1. LiNbO3-type zinc metagermanate: r²SCAN+rVV10 density 6.57 g/cc, decomposition energy (negative if stable) 72 meV/atom, cohesive energy per atom 4.62 eV atom⁻¹
2. Sn in Fm-3m: r2SCAN density 7.21 g/cc, cohesive energy per atom 3.01 eV atom⁻¹, electronic density of states at the Fermi level N(E_F) 0.511 per eV per atom; vs observed: Sn (I41/amd): cohesive energy = 3.14 eV per atom (0 K); Sn (β (white, body-centred tetragonal), I41/amd): density = 7.29 g/cm³
3. aluminium selenide (Al2Se3) in P-3m1, #164: r²SCAN+rVV10 density 4.43 g/cc, decomposition energy (negative if stable) 83 meV/atom, cohesive energy per atom 4.03 eV atom⁻¹; vs observed: Al2Se3 (defect wurtzite, P63mc): density = 3.91 g/cm³; Al2Se3 (phase not stated): cohesive energy = 3.93 eV per atom (heats of formation)
4. HfTi3P2 in I4mm, #107: r2SCAN density 6.91 g/cc, decomposition energy (negative if stable) 30 meV/atom, cohesive energy per atom 5.69 eV atom⁻¹, electronic density of states at the Fermi level N(E_F) 0.47 per eV per atom
5. CeSbS in P4/nmm, #129: r²SCAN+rVV10 density 6.39 g/cc, decomposition energy (negative if stable) -76 meV/atom, cohesive energy per atom 5.14 eV atom⁻¹, electronic density of states at the Fermi level N(E_F) 0.14 per eV per atom
6. BiRu2O6 in P-31m, #162: r2SCAN density 7.31 g/cc, decomposition energy (negative if stable) 30 meV/atom, cohesive energy per atom 4.71 eV atom⁻¹
7. Ti3SbH in Pm-3m, #221: PBEsol density 6.39 g/cc, decomposition energy (negative if stable) -14 meV/atom, electronic density of states at the Fermi level N(E_F) 1.04 per eV per atom
8. D0a NbPt3: r2SCAN density 18.00 g/cc, decomposition energy (negative if stable) -77 meV/atom, cohesive energy per atom 6.57 eV atom⁻¹, electronic density of states at the Fermi level N(E_F) 0.56 per eV per atom
9. PdGe2 in Pnnm, #58: r2SCAN density 7.92 g/cc, decomposition energy (negative if stable) 103 meV/atom, cohesive energy per atom 4.13 eV atom⁻¹, electronic density of states at the Fermi level N(E_F) 0.34 per eV per atom
10. La3Sb2S in P-3m1, #164: r²SCAN+rVV10 density 6.09 g/cc, decomposition energy (negative if stable) 31 meV/atom, cohesive energy per atom 5.36 eV atom⁻¹, electronic density of states at the Fermi level N(E_F) 0.35 per eV per atom
11. GeI2F2 in C2/c, #15: r²SCAN+rVV10 density 4.36 g/cc, decomposition energy (negative if stable) 15 meV/atom, cohesive energy per atom 3.17 eV atom⁻¹
12. AgGa7Al8Sb16 in P1: PBEsol density 4.95 g/cc, decomposition energy (negative if stable) 41 meV/atom, electronic density of states at the Fermi level N(E_F) 0.27 per eV per atom
13. Ta2TeS3 in Imm2: r²SCAN+rVV10 density 7.49 g/cc, decomposition energy (negative if stable) 66 meV/atom, cohesive energy per atom 5.73 eV atom⁻¹, electronic density of states at the Fermi level N(E_F) 0.62 per eV per atom
14. caesium carbonate (Cs2CO3) in P21/c, #14: r²SCAN+rVV10 density 4.45 g/cc, decomposition energy (negative if stable) -289 meV/atom, cohesive energy per atom 4.91 eV atom⁻¹; vs observed: density = 4.24 g/cm³ (monoclinic, 298 K)
15. Cu2ZnGeSe2S2 in C2, #5: r2SCAN density 5.04 g/cc, decomposition energy (negative if stable) 12 meV/atom, cohesive energy per atom 3.51 eV atom⁻¹
16. Li6Nb2O7 in P-1, #2: r2SCAN density 3.82 g/cc, decomposition energy (negative if stable) 67 meV/atom, cohesive energy per atom 5.24 eV atom⁻¹